Calculated properties

## La6As2TeSe3 (space group C2/m, #12)
r²SCAN+rVV10 results
interband contribution to ε_2 at 0.5 eV: 21
interband contribution to ε_2 at 0.75 eV: 4.7
interband contribution to ε_2 at 1 eV: 2.0
interband contribution to ε_2 at 1.25 eV: 1.2
interband contribution to ε_2 at 1.5 eV: 1.1
interband contribution to ε_2 at 2 eV: 1.6

## intermetallic HfIr3 (space group Pm-3m, #221)
r²SCAN results
interband contribution to ε_2 at 0.5 eV: 49
interband contribution to ε_2 at 0.75 eV: 29
interband contribution to ε_2 at 1 eV: 29
interband contribution to ε_2 at 1.25 eV: 42
interband contribution to ε_2 at 1.5 eV: 23
interband contribution to ε_2 at 2 eV: 21

## Mg2Rh3Ga2 (space group C2/m)
r²SCAN results
interband contribution to ε_2 at 0.5 eV: 44
interband contribution to ε_2 at 0.75 eV: 34
interband contribution to ε_2 at 1 eV: 30
interband contribution to ε_2 at 1.25 eV: 24
interband contribution to ε_2 at 1.5 eV: 20
interband contribution to ε_2 at 2 eV: 17

## HfGeTe (space group P4/nmm)
r²SCAN results
interband contribution to ε_2 at 0.5 eV: 23
interband contribution to ε_2 at 0.75 eV: 8.6
interband contribution to ε_2 at 1 eV: 4.7
interband contribution to ε_2 at 1.25 eV: 4.9
interband contribution to ε_2 at 1.5 eV: 6.3
interband contribution to ε_2 at 2 eV: 6.9

## intermetallic Ti2CoRh (space group Fm-3m, #225)
r²SCAN results
interband contribution to ε_2 at 0.5 eV: 66
interband contribution to ε_2 at 0.75 eV: 41
interband contribution to ε_2 at 1 eV: 25
interband contribution to ε_2 at 1.25 eV: 20
interband contribution to ε_2 at 1.5 eV: 16
interband contribution to ε_2 at 2 eV: 22

## magnesium arsenide Mg2As (space group I4/mmm, #139)
r²SCAN results
interband contribution to ε_2 at 3 eV: 16
interband contribution to ε_2 at 5 eV: 12

## Au5Sn2Sb2 (space group C2/m)
r²SCAN+rVV10 results
interband contribution to ε_2 at 0.5 eV: 90
interband contribution to ε_2 at 0.75 eV: 55
interband contribution to ε_2 at 1 eV: 41
interband contribution to ε_2 at 1.25 eV: 36
interband contribution to ε_2 at 1.5 eV: 28
interband contribution to ε_2 at 2 eV: 25

## titanium tantalum carbide Ti3TaC4 (space group Pm-3m, #221)
r²SCAN results
interband contribution to ε_2 at 3 eV: 18
interband contribution to ε_2 at 5 eV: 11

## intermetallic Ca3MgPt3 (space group Cmcm, #63)
r²SCAN results
interband contribution to ε_2 at 3 eV: 10
interband contribution to ε_2 at 5 eV: 5.5

## hafnium zirconium nitride Hf3ZrN (space group Pm-3m, #221)
r²SCAN results
interband contribution to ε_2 at 0.5 eV: 40
interband contribution to ε_2 at 0.75 eV: 30
interband contribution to ε_2 at 1 eV: 25
interband contribution to ε_2 at 1.25 eV: 29
interband contribution to ε_2 at 1.5 eV: 30
interband contribution to ε_2 at 2 eV: 19

## intermetallic TiMnPt6 (space group P4/mmm, #123)
r²SCAN results
interband contribution to ε_2 at 3 eV: 24
interband contribution to ε_2 at 5 eV: 6.2

## intermetallic Ba2IrZn (space group Amm2, #38)
r²SCAN results
interband contribution to ε_2 at 3 eV: 11
interband contribution to ε_2 at 5 eV: 4.4

## intermetallic PdPtAgAu (space group R3m, #160)
r²SCAN results
interband contribution to ε_2 at 0.5 eV: 63
interband contribution to ε_2 at 0.75 eV: 60
interband contribution to ε_2 at 1 eV: 46
interband contribution to ε_2 at 1.25 eV: 34
interband contribution to ε_2 at 1.5 eV: 27
interband contribution to ε_2 at 2 eV: 16

## Mg6RuZn12 (space group R-3)
r²SCAN results
interband contribution to ε_2 at 0.5 eV: 122
interband contribution to ε_2 at 0.75 eV: 78
interband contribution to ε_2 at 1 eV: 64
interband contribution to ε_2 at 1.25 eV: 51
interband contribution to ε_2 at 1.5 eV: 40
interband contribution to ε_2 at 2 eV: 24

## intermetallic Y2Cu7In3 (space group P2/m, #10)
r²SCAN results
interband contribution to ε_2 at 3 eV: 11
interband contribution to ε_2 at 5 eV: 7.5

## intermetallic La5IrAg2 (space group Pbam, #55)
r²SCAN results
interband contribution to ε_2 at 0.5 eV: 91
interband contribution to ε_2 at 0.75 eV: 55
interband contribution to ε_2 at 1 eV: 37
interband contribution to ε_2 at 1.25 eV: 30
interband contribution to ε_2 at 1.5 eV: 26
interband contribution to ε_2 at 2 eV: 14

## C6HN2OS4 (space group Fdd2, #43)
r²SCAN+rVV10 results
interband contribution to ε_2 at 0.5 eV: 0.76
interband contribution to ε_2 at 0.75 eV: 0.00
interband contribution to ε_2 at 1 eV: 0.00
interband contribution to ε_2 at 1.25 eV: 0.19
interband contribution to ε_2 at 1.5 eV: 4.4
interband contribution to ε_2 at 2 eV: 8.0

## titanium tungsten silicide Ti2W3Si4 (space group P2_1/c, #14)
r²SCAN results
interband contribution to ε_2 at 0.5 eV: 114
interband contribution to ε_2 at 0.75 eV: 71
interband contribution to ε_2 at 1 eV: 43
interband contribution to ε_2 at 1.25 eV: 32
interband contribution to ε_2 at 1.5 eV: 21
interband contribution to ε_2 at 2 eV: 15

## intermetallic SrSc2In9 (space group P4/mmm, #123)
r²SCAN results
interband contribution to ε_2 at 3 eV: 12
interband contribution to ε_2 at 5 eV: 5.4

## intermetallic Ca4Pd3Ag (space group P4/mmm, #123)
r²SCAN results
interband contribution to ε_2 at 0.5 eV: 22
interband contribution to ε_2 at 0.75 eV: 32
interband contribution to ε_2 at 1 eV: 57
interband contribution to ε_2 at 1.25 eV: 39
interband contribution to ε_2 at 1.5 eV: 18
interband contribution to ε_2 at 2 eV: 6.3

## TaAu3 (space group P-6m2)
r²SCAN results
interband contribution to ε_2 at 0.5 eV: 20
interband contribution to ε_2 at 0.75 eV: 38
interband contribution to ε_2 at 1 eV: 41
interband contribution to ε_2 at 1.25 eV: 43
interband contribution to ε_2 at 1.5 eV: 50
interband contribution to ε_2 at 2 eV: 23

## Sr2Zn6Sn3 (space group P-62m)
r²SCAN results
interband contribution to ε_2 at 0.5 eV: 9.5
interband contribution to ε_2 at 0.75 eV: 12
interband contribution to ε_2 at 1 eV: 20
interband contribution to ε_2 at 1.25 eV: 20
interband contribution to ε_2 at 1.5 eV: 25
interband contribution to ε_2 at 2 eV: 23

## magnesium palladium arsenide Mg2Pd8As (space group Immm, #71)
r²SCAN results
interband contribution to ε_2 at 3 eV: 10
interband contribution to ε_2 at 5 eV: 5.3

## CaPdGa11 (space group C2/m)
r²SCAN results
interband contribution to ε_2 at 0.5 eV: 153
interband contribution to ε_2 at 0.75 eV: 112
interband contribution to ε_2 at 1 eV: 88
interband contribution to ε_2 at 1.25 eV: 71
interband contribution to ε_2 at 1.5 eV: 52
interband contribution to ε_2 at 2 eV: 32